* dhcp FeH: r2SCAN meta-GGA largest atomic magnetic moment 2.54 Bohr magnetons, magnetic polarization J 2.20 T, magnitude of the spin polarisation P at the Fermi energy 66 %, magnetic energy difference ΔE = E<sub>other</sub> − E<sub>FM</sub> (lowest-energy other order) 38 meV per magnetic atom; vs expt.: FeH (ε' (double hcp), P63/mmc): saturation moment per atom 1.1 μB (0 K, approximate, x about 1)
* Ba<sub>4</sub>SbAsO (space group I4mm): r2SCAN meta-GGA bulk modulus B<sub>0</sub> 37 GPa
* Sn<sub>2</sub>TeSe (space group R-3m): r2SCAN meta-GGA bulk modulus B<sub>0</sub> 48 GPa
* Co3RuGa4 (space group Pmmm): r2SCAN meta-GGA largest atomic magnetic moment 0.90 Bohr magnetons, magnetic polarization J 0.00 T, magnitude of the spin polarisation P at the Fermi energy 0.00 %
* Mn<sub>3</sub>Si (space group I4/mmm): r2SCAN meta-GGA E<sub>f</sub> -0.28 eV per atom; vs expt.: Mn3Si (Fm-3m): formation enthalpy -25.6 kcal/mol (298 K)
* CoB (space group Pnma): a learned potential, quasi-harmonic to first order, on a structure that the potential relaxed and DFT didn't direction-averaged linear CTE at 300 K (MLIP) 7.6 ppm/°C, mean α<sub>L</sub> (ML potential, 300–1000 K) 9.4 ppm/°C, thermodynamic Grüneisen parameter at 300 K computed with a machine-learned interatomic potential 1.70, α<sub>V</sub> K<sub>T</sub> (300 K, ML potential) 6.57 MPa/K, lattice thermal expansion coefficient (1/a)(da/dT) at 300 K with an ML potential 9.4 ppm/°C, linear thermal expansivity parallel to b at T = 300 K (machine-learned force field) 3.8 ppm/°C
* VCaO<sub>2</sub> (space group R-3m): r2SCAN+DMFT on the frontier bands at 600 K z component of the instantaneous local moment in frontier-band DMFT 2.97 Bohr magnetons
* Li8TiO6 (space group R-3): r2SCAN meta-GGA volume per atom 8.2 Å^3/atom
* TiGeO<sub>4</sub> (space group Cmmm): r2SCAN meta-GGA modulus of rigidity (G) 133.6 GPa, modulus of elasticity 338 GPa
* C15 W<sub>2</sub>Hf (space group Fd-3m), (311) face: r2SCAN meta-GGA work function 4.03 eV
* CeCs<sub>2</sub>Cl<sub>6</sub> (space group P-3m1): r2SCAN meta-GGA E<sub>f</sub> -2.37 eV per atom; vs expt.: CeCs2Cl6 (phase not stated): formation enthalpy -1974.1 kJ/mol (298 K)
* WHf<sub>3</sub>N<sub>4</sub> (space group Pm-3m), spin-unpolarized: r2SCAN meta-GGA modulus of rigidity (G) 138 GPa, modulus of elasticity 359 GPa